According to PBE0-D3(BJ)//ωB97X-D3(BJ), the gas-phase abstraction Sn(N(CH3)2)4 + CH3 → Sn(CH3NCH2)(N(CH3)2)3 + CH4 (remark: the same calculation in ωB97M-V missed its lab check on activation energies) has a doublet TS enthalpy relative to isolated reactants (T = 298 K) of 13.3 kJ mol⁻¹.

At the r²SCAN-D4//ωB97X-D3(BJ) level, the gas-phase silylation reaction SiH3N(CH3)2 + Si2Cl6 → CH3N(CH3)SiH2SiCl3 + SiHCl3 (remark: not checked against measurements) shows an activation enthalpy ΔH‡ at 298 K for the singlet pathway from isolated reactants of 189.7 kJ mol⁻¹.

According to r²SCAN-D4//ωB97X-D3(BJ), the oxidative addition of H2S to Rh(C2H4)2(acac) in the gas phase, giving RhH(C2H4)2(acac)(SH) (acac: acetylacetonate) (remark: the same calculation in ωB97M-V missed its lab check on activation energies) has an activation enthalpy ΔH‡ at 298 K for the singlet pathway from isolated reactants of 38.3 kJ mol⁻¹.

At the ωB97M-V//ωB97X-D3(BJ) level, the protonolysis reaction RhCl(CO)2 + CH3C(O)OH → Rh(CH3C(O)O)(CO)2 + HCl in the gas phase (remark: this method missed its lab check on activation energies) shows an activation enthalpy ΔH‡ at 298 K for the singlet pathway from isolated reactants of -26.7 kJ mol⁻¹.

At the PW6B95-D3(BJ)//ωB97X-D3(BJ) level, the formation of W(BCl2O)ClF4 from WOF4 and BCl3 via gas-phase addition (remark: not checked against measurements) shows an activation enthalpy ΔH‡ at 298 K for the singlet pathway from isolated reactants of 49.6 kJ mol⁻¹.

According to r²SCAN-D4//ωB97X-D3(BJ), the gas-phase ligand exchange TaBr5 + SiH(CH3)3 → TaHBr4 + SiBr(CH3)3 (remark: not checked against measurements) has an activation enthalpy ΔH‡ at 298 K for the singlet pathway from isolated reactants of 47.2 kJ mol⁻¹.

At the PW6B95-D3(BJ)//ωB97X-D3(BJ) level, the gas-phase protolysis Pt(CH3)CpCl2 + HCl → PtCpCl3 + CH4 (remark: the same calculation in ωB97M-V missed its lab check on activation energies) shows an activation enthalpy ΔH‡ at 298 K for the singlet pathway from isolated reactants of 149.8 kJ mol⁻¹.

According to r²SCAN-D4//ωB97X-D3(BJ), the gas-phase ligand exchange Ti(CH3)2Cp2 + BH3 → TiH(CH3)Cp2 + BH2CH3 (remark: not checked against measurements) has an activation enthalpy ΔH‡ at 298 K for the singlet pathway from isolated reactants of -12.2 kJ mol⁻¹.

At the ωB97M-V//ωB97X-D3(BJ) level, the gas-phase reaction Ru(dmpd)2 + Si(OH)(NH2)3 → Ru(OSi(NH2)3)(dmpd) + Hdmpd (second reactant: a molecular model of a silanol on nitride; surface modeled: silicon nitride; Hdmpd: 2,4-dimethyl-1,3-pentadiene, dmpd: 2,4-dimethylpentadienyl) (remark: not checked against measurements; the saddle lies below the separated products) shows an activation enthalpy ΔH‡ at 298 K for the singlet pathway from isolated reactants of 63.6 kJ mol⁻¹.

According to PW6B95-D3(BJ)//ωB97X-D3(BJ), the gas-phase abstraction Si(CH3)4 + NH2 → Si(CH2)(CH3)3 + NH3 (remark: the same calculation in ωB97M-V missed its lab check on activation energies) has a doublet TS enthalpy relative to isolated reactants (T = 298 K) of 24.3 kJ mol⁻¹.

At the ωB97M-V//ωB97X-D3(BJ) level, the gas-phase protolysis Co(CH2CHCH2)(CO)3 + H2O2 → Co(OOH)(CO)3 + CH3CHCH2 (remark: this method missed its lab check on activation energies) shows a ΔH‡(298 K) relative to separated reactants on the triplet surface of 86.6 kJ mol⁻¹.

According to r²SCAN-D4//ωB97X-D3(BJ), the gas-phase reaction MoH2Cp2 + Si(NH2)4 → MoH2(NH2)Cp + Si(NH2)3(cyclo[CHCHCHCHCH]) (second reactant: a molecular model of an amino group; surface modeled: silicon nitride) (remark: not checked against measurements; the saddle lies below the separated products; another of the model's groups binds in the highest saddle, which may lie too low; a lower saddle may exist) has an activation enthalpy ΔH‡ at 298 K for the singlet pathway from isolated reactants of 233.7 kJ mol⁻¹.

At the r²SCAN-D4//ωB97X-D3(BJ) level, the gas-phase ligand-exchange reaction Mo(N(CH3)2)4 + Al(CH3)3 → Mo(N(CH3)2)3(CH3) + Al(N(CH3)2)(CH3)2 (remark: not checked against measurements; the saddle lies below the separated products) shows an activation enthalpy ΔH‡ at 298 K for the singlet pathway from isolated reactants of 2.1 kJ mol⁻¹.

According to PW6B95-D3(BJ)//ωB97X-D3(BJ), the protonolysis reaction SnH2(CH3)2(g) + H2(g) → SnH3(CH3)(g) + CH4(g) (remark: the same calculation in ωB97M-V missed its lab check on activation energies) has an activation enthalpy ΔH‡ at 298 K for the singlet pathway from isolated reactants of 274.6 kJ mol⁻¹.

According to ωB97M-V//ωB97X-D3(BJ), the gas-phase reaction MoH2Cp2 + SiF(OH)(OSiH3)2 → MoH(OSiF(OSiH3)2)Cp2 + H2 (second reactant: a molecular model of a silanol beside a fluoride; surface modeled: silica) (remark: not checked against measurements) has an activation enthalpy ΔH‡ at 298 K for the singlet pathway from isolated reactants of 141.3 kJ mol⁻¹.

At the PW6B95-D3(BJ)//ωB97X-D3(BJ) level, the protonolysis reaction TiBr4(g) + PH3(g) → Ti(PH2)Br3(g) + HBr(g) (remark: the same calculation in ωB97M-V missed its lab check on activation energies) shows an activation enthalpy ΔH‡ at 298 K for the singlet pathway from isolated reactants of 141.0 kJ mol⁻¹.

According to PW6B95-D3(BJ)//ωB97X-D3(BJ), gas-phase AlH(CH3)2 + CH3CH(CH3)OH ⟶ AlH(CH3CH(CH3)O)(CH3) + CH4 (remark: the same calculation in ωB97M-V missed its lab check on activation energies) has an activation enthalpy ΔH‡ at 298 K for the singlet pathway from isolated reactants of -24.0 kJ mol⁻¹.

At the r²SCAN-D4//ωB97X-D3(BJ) level, the protonolysis reaction BH2CH3(g) + H2(g) → BH3(g) + CH4(g) (remark: the same calculation in ωB97M-V missed its lab check on activation energies) shows an activation enthalpy ΔH‡ at 298 K for the singlet pathway from isolated reactants of 55.3 kJ mol⁻¹.

At the r²SCAN-D4//ωB97X-D3(BJ) level, the gas-phase addition OsO4 + HI → OsO3(OH)I (remark: not checked against measurements) shows an activation enthalpy ΔH‡ at 298 K for the singlet pathway from isolated reactants of 60.3 kJ mol⁻¹.

At the PBE0-D3(BJ)//ωB97X-D3(BJ) level, the protonolysis reaction SiCl3F(g) + HF(g) → SiCl2F2(g) + HCl(g) (remark: the same calculation in ωB97M-V missed its lab check on activation energies) shows an activation enthalpy ΔH‡ at 298 K for the singlet pathway from isolated reactants of 108.7 kJ mol⁻¹.

At the PW6B95-D3(BJ)//ωB97X-D3(BJ) level, the gas-phase protolysis of the niobium complex Nb(N(CH3)2)5 by CH3OH to give Nb(N(CH3)2)4(CH3O) + HN(CH3)2 (remark: the same calculation in ωB97M-V missed its lab check on activation energies) shows an activation enthalpy ΔH‡ at 298 K for the singlet pathway from isolated reactants of -11.1 kJ mol⁻¹.

According to ωB97M-V//ωB97X-D3(BJ), the abstraction WO2Cl2(g) + SiCl3(g) → WO2Cl(g) + SiCl4(g) (remark: this method missed its lab check on activation energies; strong spin-orbit coupling is left out) has a doublet TS enthalpy relative to isolated reactants (T = 298 K) of 10.5 kJ mol⁻¹.

At the ωB97M-V//ωB97X-D3(BJ) (ωB97X-V for some structures) level, the gas-phase abstraction Ru(CH2CHCHCH2)(PhEt) + O → Ru(cyclo[C(CH2CH2)CHCHCHCHCH])(CH2CHCHCH2) + OH (PhEt: ethylbenzene) (remark: this method missed its lab check on activation energies; the saddle lies below the separated products) shows a ΔH‡(298 K) relative to separated reactants on the triplet surface of -90.4 kJ mol⁻¹.

At the PBE0-D3(BJ)//ωB97X-D3(BJ) level, the gas-phase abstraction Ru(MeCp)2 + OH → Ru(cyclo[C(CH2)CHCHCHCH])(MeCp) + H2O (remark: the same calculation in ωB97M-V missed its lab check on activation energies) shows a doublet TS enthalpy relative to isolated reactants (T = 298 K) of -25.7 kJ mol⁻¹.